{"compound": "tetragonal Au₄Cr", "space_group": "I4/m, tetragonal", "method": "r2SCAN-L", "calculated bandgap energy [eV]": 0.00}
{"compound": "monoclinic Pt₂VSe₄Te₂", "space_group": "C2/m, monoclinic", "system": "neutral vanadium antisite on the Te site, pure-element reservoirs, 27-atom supercell", "method": "HSE06+D3(BJ)", "remark": "doubtful: it includes the strain energy of another functional's geometry", "formation enthalpy [eV]": 0.93}